Computed values

LAK on r2SCAN geometries run on amorphous In-Ga-Zn-O (In:Ga:Zn = 5:1:3), O atom (bonded to 2 In and 1 Zn; 3.91 Å from the defect) at an O vacancy holding one H (charge -1; as H on metal; the missing O was bonded to 2 In and 2 Zn; nearest metals In at 1.7 Å, In at 2.0 Å, Zn at 2.3 Å, Zn at 2.9 Å and Ga at 3.6 Å) (remark: such values missed their lab check; a learned potential made the glass; it may ionize in a larger cell; metals trap two of the electrons, and in HSE06 such forms are almost never as stable as charge +1) finished: ¹⁷O quadrupolar coupling constant C_Q = 4.91 MHz
ωB97M-V/C-PCM//B3LYP-D4 run on cleavage of the Al–O bond by H₃PO₄ in water for the AlCl₂(H₂O)-OAl(OH)₂(H₂O) cluster model of Al₂O₃, 3 further explicit waters, etchant at 1 mol/L, a path on which the metal first binds the new group (remark: this method missed its lab check; the metal has fewer neighbors than in many solids, so may react far more easily than its film; the metal may hold too few waters; ωB97M-V's barriers on metals are below measured ones; forms with a further bridge, which can be much lower, were left out) finished: overall free-energy barrier ΔG‡ (25 °C, largest climb from the reactants or any earlier minimum) = 47.3 kJ mol⁻¹, log10(k_Eyring/s⁻¹) per bond at 25 °C with 1 mol/L etchant = 4.5
r2SCAN+rVV10 run on bare Ge(100), with buckled dimers (p(2×2)), band of the rock of CH3 bonded to C (mixed with the N-C stretch of CH2 bonded to C and N; C-C stretch of CH3 bonded to C; the 2nd highest in wavenumber of 3 such; one mode per cell) at the reacting site after the step Hf(NEtMe)4 → Hf(NEtMe)3* + NEtMe*, 1.3 nm² cell (remark: not checked against measurements; the product may have lower forms) finished: per-cell infrared absorption intensity for light polarized normal to the surface = 22 km/mol
PW6B95-D3(BJ)//ωB97X-D3(BJ) run on gas-phase reaction of W(CO)₅ with HF giving the oxidative-addition product WHF(CO)₅ (remark: the same calculation in ωB97M-V missed its lab check on transition metals' reaction enthalpies; the path may end in a higher isomer of the product) finished: molar reaction enthalpy ΔrH at T = 298 K = -54.6 kJ mol⁻¹
RPBE on r2SCAN geometries run on an extra B atom in amorphous Ti47N33O20, relaxed from the largest voids, mean over sites (remark: the same calculation in r2SCAN missed its lab check; a learned potential made the glass; some hops don't start from their lowest state; single hops understate the barrier to diffusion) finished: lowest single-hop migration barrier = 1.06 eV, E_sol(TS) of the lowest-barrier hop, ref. bulk B = 1.92 eV
ωB97X-D3(BJ) run on gaseous TeMe(OSiMe3), name: methyl(trimethylsiloxo)tellurium finished: centre-to-ligand Te–C distance = 2.111 angstrom, Te-O internuclear distance = 1.951 angstrom, bond angle ∠(C–Te–O) = 95 degrees
r2SCAN+rVV10 run on Y-doped m-Hf₀.₂₅Zr₀.₇₅O₂ (P21/c), 6.25 cat% Y, with 1.56% compensating O vacancies, stress-free, one quasi-random Zr23Hf7Y2O63 cell (remark: not checked against measurements) finished: computed band-gap energy (counting any defect levels) = 4.08 eV
LAK on r2SCAN geometries run on amorphous In-Ga-Zn-O (In:Ga:Zn = 2:1:3), O atom (bonded to 1 In and 2 Zn at 1.93 to 2.05 Å), defect-free, quenched sample 4 (remark: such values missed their lab check; a learned potential made the glass) finished: ¹⁷O quadrupolar coupling constant C_Q = 4.78 MHz
r2SCAN+rVV10 run on α-cristobalite SiO₂(101) with a single-silanol density of 4.9 nm⁻², band of the skeletal bend at C bonded to Mo and O (mixed with the skeletal bend at Mo bonded to five C and O; the highest in wavenumber of 4 such; one mode per cell) at the reacting site after the step Mo(CO)6 → Mo(CO)5* + CO, 1.6 nm² cell (remark: such values missed their lab check in r2SCAN+rVV10; the product may have lower forms) finished: vibrational frequency in the harmonic approximation = 610 cm⁻¹, vibrational wavenumber in the harmonic approximation with hydrogen exchanged for deuterium = 610 cm⁻¹
rev-vdW-DF2//r2SCAN+rVV10 run on pristine W(110) surface, reaction F* + SiMe3* → SiMe3F (ligand's removal by a reducing agent's fragment; following SiMe3F → SiMe3* + F*; the grafted Si is bonded to three W of the surface), 1.13 nm² cell (remark: not checked against measurements; other bonds change too) finished: reaction energy with products at infinite separation = 1.05 eV, ΔEr to the adsorbed product state, prior to desorption = 0.10 eV, E_des (product) = 0.95 eV
r2SCAN+rVV10 run on layered hexagonal (held flat) Zn0.67Mg0.33O with Ge on 4.17% of the cation sites and compensating vacancies on 4.17% of the cation sites, stress-free, one quasi-random Zn28Mg16Ge2O48 cell (remark: the same calculation in HSE06 missed its lab check) finished: computed band-gap energy (counting any defect levels) = 1.68 eV
HSE06 hybrid DFT run on interstitial-type O defect near the boundary of non-crystalline HfO₂ on non-crystalline In₂O₃, 2.4 Å into the amorphous HfO2 from interface 1, bonded to 1 Hf + 2 O at charge +2, bonded to 2 Hf + 2 In at charge -2 (remark: one site in one model; a metastable level; the defect moves or rebonds away from this site; this method missed its lab check) finished: -1/-2 CTL referenced to the VBM of amorphous In₂O₃ = 0.99 eV, thermodynamic transition level (-1/-2), energy below the conduction band minimum of amorphous In₂O₃ = 1.05 eV, -1/-2 CTL referenced to the VBM of amorphous HfO₂ = 1.29 eV, thermodynamic transition level (-1/-2), energy below the conduction band minimum of amorphous HfO₂ = 4.27 eV
ωB97M-V/SMD//B3LYP-D4 with no outer waters run on [Ce(C₂H₆O₇P₂)(OH)(H₂O)₅]+ (solvent: water), dodecahedral, singlet, ligand bound by 2 phosphoryl O, protonated at alcohol O and phosphoryl O ×2; ligand, in any protonation state: 1-hydroxyethane-1,1-diphosphonate finished: IAO-derived charge on the cerium atom = 1.38 e, q_IAO(1-hydroxyethane-1,1-diphosphonate) = -1.10 e, mean net charge per inner-sphere water molecule in the intrinsic atomic orbital basis = 0.19 e, net charge of the coordinated OH group in the intrinsic atomic orbital basis = -0.22 e, most positive IAO partial charge among the hydrogen atoms = 0.435 e
PBEsol ΔSCF on r2SCAN+rVV10 geometries run on Si₀.₅Ge₀.₅(100)-p(2×2) (clean, asymmetric-dimer model), O atom (bonded to 2 Si and Ge of the surface) of reacted O2 (split into O (on Si) and O (on Ge and Si)), coverage 0.82 per nm² (remark: one random arrangement of the alloy; other products may be lower) finished: O 1s core-level binding energy (CLBE, from the surface's pre-adsorption vacuum level, aligned to one measured peak) = 536.58 eV
r2SCAN with a full core hole run on a-InGaO (In:Ga = 1:2), O atom (neighbours Ga at 1.80 Å (which has 4 O), In at 2.02 Å (6 O), In at 2.22 Å (7 O)), defect-free, quenched sample 7, 1 eV broadening, energy scale calibrated to ZnO's measured peak (remark: not checked against measurements; a learned potential made the glass) finished: O K-edge absorption cross section at the 1st of 3 peaks = 0.92 Mb, O K-edge XANES peak height (absolute cross section, 2nd of 3 peaks) = 0.78 Mb, maximum cross-section of the 3rd of 3 peaks in the O K-edge absorption spectrum = 0.65 Mb
DD-RSH-CAM run on hafnon (hafnium silicate), Rh replacing Si (Rh(Si)) finished: d_min(Rh–O), q = -4 = 1.98 angstrom, rhodium displacement from the lattice site in the -4 charge state = 0.85 angstrom, d_min(Rh–O), q = -5 = 1.97 angstrom, rhodium displacement from the lattice site in the -5 charge state = 0.90 angstrom